orthorhombic VTi₃C₄ (Cmmm)
functional: r2SCAN, from the Fermi surface
directionally averaged Drude plasma energy: 4.67 eV

wolframite-type manganese molybdate (P2/c)
functional: r2SCAN+U
remark: without scattering by spins
BTE-calculated LTC along the a axis at room temperature using r2SCAN+U: 4.51 W/(m K)
κ_lat,b (300 K, BTE, r²SCAN+U): 2.73 W/(m K)
lattice thermal conductivity along the c axis at room temperature (BTE, r2SCAN+U): 7.05 W/(m K)
r2SCAN+U Boltzmann-transport lattice thermal conductivity κl along the highest-κ direction at room temperature: 7.12 W/(m K)
average κL at room temperature without isotope scattering (r2SCAN+U, phonon BTE): 4.80 W/(m K)

Ni3Te4 (C2/m)
functional: DFT (r2SCAN)
bulk modulus B0: 82 GPa

tetragonal BaNa₂SiS₄ (I4̄2m)
functional: DD-r2SCANH with spin-orbit coupling
Eg^dir − Eg (DD-r2SCANH): 0.00 eV

BaCu3Ga2 (Cmmm)
functional: DFT (r2SCAN)
heat of formation: -0.15 eV atom⁻¹

hexagonal lithium iodide
functional: r2SCAN+rVV10 with the gap of HSE06, with independent particles
k_film(365 nm): 0.00
film n at 365 nm: 1.93

orthorhombic Rh₆FeMg₅ (Immm)
functional: DFT (r2SCAN)
bulk modulus B0: 138 GPa

Cd2Sn2AsP3 (C2)
functional: Boltzmann equation in r2SCAN
fractional contribution of intermode tunnelling to κph at room temperature from the phonon Boltzmann equation in r2SCAN: 0.42 %
lattice thermal conductivity anisotropy ratio κ_max/κ_min at room temperature (BTE, r2SCAN): 1.15
lattice thermal conductivity along the least conductive direction at room temperature (BTE, r2SCAN): 11.35 W/(m K)
mean ratio of phonon line width to phonon frequency at room temperature (DFT-BTE, r2SCAN): 0.89 %
lattice thermal conductivity (κxx + κyy + κzz)/3 at room temperature in r2SCAN: 12.3 W/(m K)